Within mBEEF, ScNiCuAl (No. 216) is found to have a volume per atom of 14.1 A^3/atom.
Within rVV10, BiSeI (bismuth selenide iodide) (No. 12) is found to have a me* of 0.18 m0.
Within PET-MAD-S 1.6 (machine-learned potential), YAgTe₂ (No. 113) is found to have a volume per atom of 29.8 A^3/atom.
Within PBEsol, W3TiC4 (Pmm2) is found to have a λe-ph of 0.810 and a mean free path of electrons at 300 K of 2.803 nm.
Within r2SCAN+rVV10, Si2Te (Cmcm) is found to have a lattice constant a of 3.976 Å, a length of lattice vector b of 20.38 Å, a lattice parameter c of 3.832 Å, a density of 3.932 g cm⁻³, an average nearest-neighbor distance ⟨dNN⟩ of 2.418 Å and a minimum first-shell distance around Te of 2.527 Å.
Within MACE-MPA-0 (machine-learned potential), LuMn₂Sb₂ (No. 164) is found to have a GH of 13.33 GPa, an aggregate Young's modulus Y (VRH) of 36.85 GPa, an isotropic Poisson ratio (VRH) of 0.382, a polycrystalline longitudinal elastic wave velocity vl of 3.036 km s⁻¹, a transverse acoustic velocity vT in polycrystalline form of 1.326 km s⁻¹ and a Debye characteristic temperature from elastic data of 156.4 K.
AlGaSb2O8 (P2) (+0.5% biaxial strain in the (001) plane) was studied in r2SCAN+rVV10, where its volume per atom equals 10.3 A^3/atom.
Be₂Sn₂PAs₃ (No. 5) ((001) in-plane biaxial strain of +3%) was studied in r2SCAN, where its volume per atom equals 22.5 A^3/atom.